Calculated properties

HSE06 run on zinc-blende GaAs (F-43m), boron interstitial, q = -1 (remark: from a small supercell, whose images affect the defect strongly) finished: d(B–Ga) to the closest Ga atom = 1.99 angstrom, B–Ga stretching force constant for the nearest Ga atom = 12.5 eV/Å², distance between B and its 2 nearest As neighbours = 2.06 angstrom, radial force constant k_r between B and each of its 2 nearest As neighbours = 8.3 eV/Å², 2nd shortest B-Ga interatomic distance around B = 2.14 angstrom, B–Ga stretching force constant for the 2nd nearest Ga atom = 6.5 eV/Å²